Within DFT (PBE), Li₂TaNbO₆ (space group R3) (under +2.4% shear between [0001] and [11̄00]) is found to have a theoretical smallest direct gap of 4.103 eV.

TiCo (space group Pm3̄m) ((001)-plane biaxial strain: -4.5%, cell clamped out of plane) was studied in DFT (LDA) (remark: not the ground state; doubtful), where its largest on-site spin moment equals 0.000 μB.

A two-dimensional structure of MnPS₃ (keeping the MnPSe₃ lattice) was studied in optB86b-vdW, where its largest on-site spin moment equals 4.296 μB.

Ti₂VTa₂C₅ (space group R3̄m) (+1.5% (0001) biaxial strain) was studied in DFT (PBE), where its strain component in the direction normal to (0001) equals -0.937 %.